Simulation summary

Compound & Space group & System & Functional & Phonon frequency at which cumulative κ$_{lat}$ reaches 50% of the total [1/cm] & Phonon frequency at which cumulative κ$_{lat}$ reaches 90% of the total [1/cm] \\
\hline
CuInSnS4 & Imma & at 600 K & r²SCAN & 37 & 108 \\